Calculated properties

Calculations on Si replacing Ga adjacent to Si replacing Ga in zinc-blende gallium(III) phosphide (F-43m, cubic) (q = +1, C2v) with PBEsol at r²SCAN's lattice yield a mean Si–P distance over 4 neighbors of the other Si of the defect pair in a 64-site cell with one k-point of 2.296 Å and an average distance between one of the two defect Si atoms and 4 neighboring P atoms (64-site supercell, single k-point) of 2.295 Å.